crystal & symmetry & functional & bulk modulus K [GPa] \\
\hline
LiBiSSe & R3m, rhombohedral & PBEsol & 44 \\
NiCu3Ag & Cm & PET-OMat-S (machine-learned potential) & 141 \\
SrHN & I4mm, tetragonal & PBEsol & 62 \\
MgHfAsP & P2/m, monoclinic & PET-OMat-S (machine-learned potential) & 83 \\
SrBaTi2N4 & P4mm & PBEsol & 121 \\
zirconium lead oxide Zr3PbO8 & C222, orthorhombic & PBEsol & 163 \\
intermetallic CoPdZn10 & C2/m, monoclinic & PBEsol & 122 \\
francium potassium fluoride FrK3F4 & Cmmm, orthorhombic & PET-MAD-S 1.6 (machine-learned potential) & 32 \\
intermetallic NbPd4 & I4/m, tetragonal & PBEsol & 218 \\
scandium zirconium oxide ScZr3O & Pm-3m, cubic & LDA & 134 \\
barium strontium chloride Ba2SrCl6 & P-62m, hexagonal & PET-OMAD-S+D3(BJ) (machine-learned potential) & 43 \\
calcium scandium zirconium oxide CaSc2ZrO6 & R-3, rhombohedral & HSE06 & 109 \\
intermetallic HfZrCr2Mo2 & Imm2, orthorhombic & HSE03 & 203 \\
InGa3As2Sb2 & R3m, rhombohedral & PET-OMat-S (machine-learned potential) & 46 \\
CdHg2ZnSTe3 & Amm2, orthorhombic & PBEsol & 45 \\
mercury phosphide HgP2 & P6_3/mmc, hexagonal & r2SCAN+D3(BJ) & 33 \\
intermetallic Hf2W3Pt & R-3m, rhombohedral & HSE06 & 235 \\
PtAl5 & I4/mcm & PBEsol & 110 \\
Ba2CaSbBr2Cl & P4/mmm & rev-vdW-DF2 & 26 \\
Hg3CdSeTe3 & Pmm2, orthorhombic & PBEsol & 44 \\
SiBiSe3 & P-31m, trigonal & LDA & 30 \\
zirconium nickel boride ZrNiB4 & Cmmm, orthorhombic & PET-OMat-S (machine-learned potential) & 234 \\
intermetallic RhCuAl2 & P4/mmm, tetragonal & HSE06 & 168 \\
Au2AsPO8 & C2, monoclinic & SevenNet-0 (machine-learned potential) & 25 \\
sodium yttrium bismuth oxide Na2YBiO4 & P2/m, monoclinic & SevenNet-l3i5 (machine-learned potential) & 74 \\
intermetallic Co4Hf3Ga & Im-3m, cubic & MACE-MPA-0 (machine-learned potential) & 150 \\
La6SbAs3Se2 & C2 & PET-OMAD-S (machine-learned potential) & 65 \\
lanthanum mercury silicide LaHgSi & I4_1md, tetragonal & PBEsol & 84 \\
titanium nickel silicide TiNi2Si2 & P4/mbm, tetragonal & PBEsol & 187 \\
TaWNb2C4 & Pmm2 & PBEsol & 319 \\
Zn5S2Se2Te & I-4m2 & Stillinger-Weber (force field) & 84 \\
Ga5NPAs3 & Cm & GFN1-xTB (tight binding) & 63 \\